Task: estimate the ωB97M-V//ωB97X-D3(BJ) result for gaseous SbH2(OiPr) (name: dihydrido(isopropoxo)antimony).
Answer: weight of Sb-centered 5p orbitals in the relaxed anion's excess-electron orbital 70 %, weight of O-centered 2p orbitals in the relaxed anion's excess-electron orbital 14 %, weight of H-centered 1s orbitals in the relaxed anion's excess-electron orbital 8 % and root-mean-square (RMS) radius of the orbital occupied by the extra electron in the geometry-optimized anion 2.1 Å

Task: estimate the HSE result for W-site Sb in free-standing 2H-WS2 single layer.
Answer: stable charge state at midgap Fermi level -1 e, highest thermodynamically stable charge state 1 e and most negative thermodynamically stable charge -1 e

Task: estimate the r²SCAN result for a Ni-for-Si substitution (Ni_Si) in 3C-silicon carbide (in its lowest form at each charge) (remark: not checked against measurements).
Answer: (0/−1) acceptor level above the valence band 0.86 eV, pressure coefficient of the (0/-1) charge transition level with respect to the valence band edge 8 meV/GPa and pressure coefficient of EC − ε(0/-1) -11 meV/GPa

Q: What does transition-state theory on r²SCAN+rVV10 give for the reaction Si-N + NH3 → Si-NH2 + H-N of one molecule with one Si-N bond in hydrogenated amorphous silicon carbonitride (SiCN:H) with 21% H (modelled as Si46N32C26H28) (at one 1.73 Å bond picked as typical, with the attacked Si bonded to 1 H, 2 N and 1 C, and the leaving N to 3 Si at angles of 123° and 126° to the bond) (remark: not checked against measurements; the glass is a bond-switching model; other bonds change too; this glass's gap and easiest reactions may be those of defects; may be several orders of magnitude too high; the attacked bond doesn't fully break; no tunnelling or back reaction)?
A: The log10(r/s⁻¹) for the per-bond rate r at 25 °C and an equilibrium gas pressure of 1 bar is -42.6.

Task: estimate the r²SCAN+rVV10 result for polar orthorhombic (Pca21) ZrO2 with Sc on 6.25% of the cation sites and compensating vacancies on 1.56% of the O sites ((111) film at -2% biaxial strain, one quasi-random Zr30Sc2O63 cell).
Answer: crystallographic density 6.005 g/cm3 and effective IR-active phonon frequency 317 cm-1

Q: What does PBEsol on rescaled r²SCAN geometries give for a H interstitial defect (H_i) in RuO2 (ruthenium dioxide) (P42/mnm, no. 136) (most stable site, H next to 1 O, H taken from H2 gas) (remark: not checked against measurements; run without spin, though r2SCAN would give the crystal moments)?
A: The solution energy E_sol excluding zero-point energy is -0.21 eV and the ZPE-corrected solution energy (ZPE from r2SCAN) is -0.01 eV.

Task: estimate the ωB97M-V/SMD//B3LYP-D4 with 12 explicit outer waters plus a DLPNO-CCSD(T) correction found without them result for the aqueous ligand exchange [CoF(H2O)5]²⁺ + F⁻ → [CoF2(H2O)4]⁺ + H2O (remark: the same calculation in ωB97M-V/SMD missed its lab check; the method's mean absolute error on like measurements is 2.3 log units).
Answer: log10 of the stability constant at 25 °C 0.9

Task: estimate the TASK result for interstitial H near the interface of amorphous SiO2 on amorphous InGaZnO4 (1.9 Å into the amorphous InGaZnO4 from interface 2, bonded to 1 O at charge +1, bonded to 1 Zn at charge -1) (remark: one site in one model; shallow levels aren't counted).
Answer: lowest-formation-energy charge state across the whole amorphous InGaZnO4 band gap 1 e

Q: What does r²SCAN give for a Mo-for-Al substitution (Mo_Al) in YAG garnet (on the 16a site with 6 O neighbours at a mean 1.92 Å) (remark: the spin is unsure)?
A: The Mo local moment for q = 0 (PAW sphere) is 2.53 μB.

Task: estimate the ωB97M-V//PBE0-D3(BJ) result for the gas-phase reaction TaF4(NHMe) → TaHF4 + HN=CH2 (remark: not checked against measurements; the saddle lies below the separated products).
Answer: enthalpy of activation, ΔH‡, at T = 298 K for one step 196.0 kJ/mol, one-step free-energy barrier, ΔG‡, at T = 298 K and p = 1 bar 198 kJ/mol, one-step free-energy barrier, ΔG‡, at T = 500 K and p = 1 bar 199 kJ/mol and one-step free-energy barrier, ΔG‡, at T = 700 K and p = 1 bar 201 kJ/mol

Task: estimate the PBEsol ΔSCF on r²SCAN+rVV10 geometries result for a Cl atom (in Cl3Hf; bonded to Hf, and to Ru of the surface; one of 2 alike) of the adsorbed product of the step HfCl4 → HfCl3* + Cl* on Ru(0001), with a quarter layer of O in hcp hollows (2×2) (coverage 0.99 per nm²) (remark: its lab check passed, but had no case like this; the product may have lower forms).
Answer: EB(Cl 2p3/2) (EF = 0, calibrated to one experimental line) 198.57 eV

Task: estimate the HSE06 on r²SCAN geometries result for an O atom (bonded to 2 In and 1 Ga at 1.83 to 2.19 Å) in low-density a-InGaZnO4 model with ρ = 5.53 g·cm⁻³ (defect-free, quenched sample 5) (remark: such values missed their lab check; a learned potential made the glass).
Answer: oxygen-17 quadrupolar coupling C_Q 5.49 MHz

Q: What does r²SCAN+rVV10 give for AlMe3 adsorbed on Si0.5Ge0.5(100)-(2×1), with one Cl on each dimer atom (coverage 0.82 per nm², intact) (remark: one random arrangement of the alloy; at best metastable, as a reacted form is lower in r2SCAN+rVV10)?
A: The surface distortion energy is 0.02 eV, the E_def(adsorbate) is 0.03 eV, the interaction energy between the distorted adsorbate and distorted surface is -0.48 eV and the nonlocal dispersion contribution to the adsorption energy is -0.25 eV.

Task: estimate the r²SCAN ΔSCF result for a random atom in gallium zinc oxide (amorphous, 1 Ga per 5 Zn) (defect-free) (remark: not checked against measurements; a learned potential made the glass).
Answer: O 1s binding energy minus its mean over O atoms in the defect-free film, highest of 16 sites 0.69 eV, 1σ spread of the O 1s core-level binding-energy shift over 16 sites 0.30 eV, O 1s core-level shift (CLS) from the mean O 1s binding energy of the defect-free film, averaged over the 8 sites with 1 Ga and 3 Zn nearest neighbours 0.13 eV, avg. ΔBE(O 1s) (4 sites bonded to 4 Zn, vs. mean O BE of the defect-free film) 0.07 eV, mean Zn 2p core-level binding-energy shift over 4 sites (relative to the Zn mean in the defect-free film) 0.29 eV and lowest Zn 2p core-level shift among 4 sites, relative to the mean Zn 2p binding energy of the defect-free film -0.09 eV

Q: What does ωB97X-D3(BJ) give for gaseous InCl3(CO)⁺ (doublet, cation of: carbonyltrichloroindium)?
A: The Hirshfeld charge q(In) is 0.73 e, the lowest Hirshfeld (stockholder) charge at any one chlorine centre is -0.10 e, the most positive chlorine Hirshfeld atomic charge is 0.05 e, the net Hirshfeld charge on coordinated CO is 0.26 e, the Hirshfeld spin on In is 0.01 and the lowest Hirshfeld spin population among the chlorine atoms is 0.00.

Task: estimate the r²SCAN+rVV10 result for a polar o-phase (Pca21) ZrO2 (011) film with 8 layers of metal ions and vacuum on both sides (polar axis c, with 3 H2O taken up on each face and 1 × (H⁺ taken off on the positive face and H⁺ added on the negative face) per 38 Å² cell) (remark: not checked against measurements; some molecules are loosely bound and turn easily; sensitive to the arrangement of H; the k-mesh can miss a band edge).
Answer: ionization energy at the positive polar face 6.48 eV, ionisation energy at the polarisation's negative face 6.70 eV, EA (positive polar face) 2.03 eV, electron affinity (negative polarization face) 2.24 eV and calculated electronic band gap (counting any surface states) 4.45 eV

Q: What does ωB97M-V/SMD//B3LYP-D4 give for OH⁻-induced Si–N bond scission at the Si(OH)2-NH unit of the silicon nitride model ring Si(OH)2NH(SiH2NH)2 in water (3 further explicit waters, etchant at 1 mol/L, associative path) (remark: this method missed its lab check; ωB97M-V's Si-N barriers are far below those from measured etch rates)?
A: The ΔG‡ at 25 °C (maximum rise in G from the reactants or any prior minimum) is 53.6 kJ/mol, the log10 of the per-bond transition state theory rate in s⁻¹ at 25 °C in 1 M etchant is 3.4 and the log k2 (Eyring, per bond, k2 in M⁻¹ s⁻¹, 25 °C, infinite dilution) is 3.4.

Q: What does rev-vdW-DF2 on r²SCAN+rVV10 geometries give for the reaction B-N + H2 → B-H + H-N of one molecule with one B-N bond in amorphous SiBCN with 8 at.% H (Si28B24N54C8H10 model) (at one 1.46 Å bond picked as typical, with the attacked B bonded to 2 N and 1 C, and the leaving N to 2 B and 1 Si at angles of 113° and 137° to the bond) (remark: not checked against measurements; the glass is a bond-switching model; this glass's gap and easiest reactions may be those of defects)?
A: The pre-reaction complex (PRC) formation energy from the free gas molecule and the empty glass host is -0.19 eV.

Q: What does rev-vdW-DF2 give for Ni(111) with adsorbed Al(CH3)2Cl (remark: this method missed its lab check; a bond is so stretched that an adsorbate may be little more than its pieces; a pose with a barely broken bond is lower; some starts fell apart, so it may be short-lived)?
A: The adsorption energy E_ads (negative = bound) is -1.53 eV and the formation energy relative to Al(s), CH4(g), HCl(g) and H2(g) is -1.38 eV.

Task: estimate the r²SCAN-D4//ωB97X-D3(BJ) result for F atom loss from gaseous AlF3(C2H4) to form AlF2(C2H4) (remark: not checked against measurements).
Answer: dissociation energy at 0 K 6.05 eV

Q: What does ωB97M-V/SMD//B3LYP-D4 with no outer waters give for aqueous [WO2(C2O4)(OH)(H2O)]⁻ (distorted octahedral, singlet, ligand bound by 2 carboxyl O; ligand, in any protonation state: oxalate)?
A: The intrinsic atomic orbital (IAO) charge of the W atom is 2.06 e, the intrinsic atomic orbital charge on the oxalate ligand is -1.36 e, the IAO atomic charge averaged over the oxo O atoms is -0.71 e, the net IAO charge on the coordinated water molecule is 0.13 e, the q_IAO(OH ligand) is -0.39 e and the partial charge on the most positive H atom from intrinsic atomic orbital analysis is 0.435 e.

Task: estimate the r²SCAN+rVV10 result for the Mo-on-Nb substitutional defect at the 180° ferroelectric domain wall parallel to (11-20) in R3c LiNbO3 (the Y wall, charge +1, defect at (0, 0, 0) of the non-polar parent's rhombohedral cell, one defect per 82 Å² of wall) (remark: not checked against measurements).
Answer: pristine-wall migration barrier for the same area of wall 0.212 eV

Task: estimate the HSE06 on r²SCAN geometries result for an In atom (bonded to 6 O at 2.09 to 2.29 Å) in amorphous In-Ga-Zn oxide (In:Ga:Zn = 3:1:2) (defect-free, quenched sample 1) (remark: such values missed their lab check, which had only other elements; a learned potential made the glass).
Answer: quadrupole coupling constant C_Q of ¹¹⁵In -157 MHz

Task: estimate the HSE06 on r²SCAN geometries result for a Ga atom (bonded to 5 O; 3.00 Å from the defect) at interstitial H (charge -1; as H on metal; nearest metals Ga at 1.7 Å, Zn at 1.8 Å, Zn at 2.7 Å, Ga at 3.0 Å and Ga at 3.1 Å) in amorphous In-Ga-Zn oxide (In:Ga:Zn = 2:2:1) (remark: such values missed their lab check; a learned potential made the glass; usually not the lowest form at this charge; the sign means little, as η is near 1).
Answer: nuclear quadrupole coupling constant C_Q of ⁷¹Ga 14.7 MHz

Q: What does HISS give for O_i defect in amorphous In-Ga-Zn oxide, cation ratio In:Ga:Zn = 1:3:6 (at a site where it rests at charge 0 as a peroxide ion, with O bonded to Ga at 1.94 Å, Ga at 1.97 Å, Zn at 2.35 Å, and O bonded to Zn at 2.06 Å, Zn at 2.32 Å, Zn at 2.49 Å, Fermi level at the conduction band minimum, against ½O2) (remark: a learned potential made the glass; not checked against measurements, and a related check on crystals missed; a single hole may be bound too weakly; one site in one model; a lower form of another sort isn't counted)?
A: The defect formation energy, q = -1 is -0.27 eV.

Q: What does r²SCAN give for an In atom (neighbours O at 2.17, 2.19, 2.22, 2.23, 2.23, 2.41 and 2.44 Å; nearest metal In at 3.26 Å; 2.81 Å from the defect) at interstitial H (charge +1; as a hydroxyl; nearest metals In at 2.7 Å, In at 2.8 Å, In at 2.8 Å, Ga at 3.0 Å and In at 3.2 Å) in indium gallium oxide (amorphous, 3 In per 1 Ga) (remark: not checked against measurements; a learned potential made the glass; includes a lasting rearrangement of the glass; without the cell's charged background, about 0.2 eV higher per unit of positive charge; with the core hole its sign may differ)?
A: The initial-state In 1s binding energy relative to the average for indium in the defect-free film is -0.02 eV and the ΔEB(In 1s, initial state) with respect to the same site in the defect-free cell is 0.19 eV.

Q: What does LAK on r²SCAN geometries give for an In atom (neighbours O at 2.08, 2.13, 2.14, 2.25, 2.27 and 2.33 Å; nearest metal Ga at 3.18 Å; 4.26 Å from the defect) at an O vacancy holding one H (charge 0; as H on metal; the missing O was bonded to 1 In and 2 Ga; nearest metals In at 1.8 Å, Ga at 1.9 Å, Ga at 2.4 Å, Zn at 2.8 Å and In at 3.0 Å) in amorphous phase of In-Ga-Zn-O with 2:3:1 cation stoichiometry (remark: not checked against measurements; a learned potential made the glass; the isotropic part lacks core polarization; this form is never the stable one in HSE06)?
A: The A_iso(¹¹⁵In) is 58.5 MHz, the principal hyperfine parameter Aii of ¹¹⁵In (smallest in magnitude) is 56.2 MHz, the ¹¹⁵In HFCC (intermediate-magnitude principal component) is 56.3 MHz and the ¹¹⁵In hyperfine coupling tensor principal component (largest in magnitude) is 62.9 MHz.

Q: What does rev-vdW-DF2 give for single K atom on freestanding monolayer 1H-TaS2 with a V_Ta defect (where it lands) (remark: the same calculation in r2SCAN+rVV10 missed its lab check)?
A: The distance from the sheet's mid-plane is 3.86 Å.

Task: estimate the HSE06 ΔSCF on r²SCAN geometries result for an O atom (neighbours Ga at 1.90 Å (which has 4 O), Ga at 1.96 Å (4 O), In at 2.27 Å (5 O), In at 2.32 Å (5 O); 2.5 Å from the defect) at an O vacancy (charge +2; the missing O was bonded to 1 In and 2 Ga; nearest metals In at 2.1 Å, Ga at 2.2 Å, Ga at 2.3 Å, Ga at 2.7 Å and Ga at 3.2 Å) in indium gallium oxide (amorphous, 1 In per 1 Ga) (remark: not checked against measurements; a learned potential made the glass; includes a lasting rearrangement of the glass; without the cell's charged background, about 0.2 eV higher per unit of positive charge).
Answer: ΔBE(O 1s) relative to the O mean in the defect-free film 0.87 eV

Q: What does PBE0-D3(BJ)//ωB97X-D3(BJ) give for the gas-phase dissociation Cu(hfac) → Cu + hfac (hfac: hexafluoroacetylacetonato) (remark: not checked against measurements)?
A: The dissociation energy at 0 K is 3.61 eV.

Q: What does r²SCAN give for Sc on Ir's site in fcc Ir (Fm-3m) (remark: the same calculation in PBEsol missed its lab check)?
A: The Ω_rel is 3.1 Å^3, the biaxial strain coefficient of the formation energy, (111) plane, tensile strain positive is -107 meV/% and the ∂E_form/∂ε for [100] uniaxial loading with free lateral relaxation, tensile strain positive is -32 meV/%.

Task: estimate the r²SCAN+rVV10 result for a shorted capacitor of wurtzite AlN (0001) between MoO2-ended SrMoO3(001) electrodes (8 cation planes thick, cubic perovskite SrMoO3 strained to fit the film, single domain) (remark: not checked against measurements; an electrode reconstructed; an interface reacted).
Answer: out-of-plane polarization Pz of the film's central structure, evaluated at zero field with the nonpolar layered hexagonal phase as the reference 131.2 μC/cm2 and mid-film ε⊥ (vs. bulk clamped to the film's in-plane lattice) -0.4 %